crystal	system	theory	remark	calculated mean energy of the majority-spin Ge s level in the gap above the valence band edge [eV]	calculated majority-spin Ge s gap-level bottom above the VBM [eV]	calculated top of the majority-spin Ge s level in the gap above the valence band edge [eV]	percent occupancy of the majority-spin Ge s level in the forbidden gap [%]	share on Ge of the majority-spin Ge s level in the gap [%]
Ge-doped InAlP₂ (P-4m2, 1.4×10²¹ cm⁻³, 12.5% of Al sites substituted)	periodically doped ordered alloy, neutral impurities, r2SCAN cell parameters from before doping, excluding SOC	LAK on r²SCAN geometries	not checked against measurements	1.77	1.54	1.88	99	29